Computed values

We ran r2SCAN on Ar bound to the Ru vacancy in tetragonal ruthenium(IV) oxide (P4₂/mnm) (Ar adjacent to 6 O) (remark: run without spin, though r2SCAN would give the crystal moments) and found that its d_min(Ar-O) is 2.24 Å and its Ar offset from the closest perfect-lattice Ru position (a vacancy) is 0.00 Å.